PBEsol on HSE06 geometries gives Mo substituting for Zr in monoclinic ZrO2 (space group P21/c, #14) (spin-3/2 center with charge -1 and roughly C1 symmetry) a net spin on all the Mo atoms of 2.26 electrons, a net spin on all the O atoms of 0.57 electrons and a net spin on all the Zr atoms of 0.17 electrons.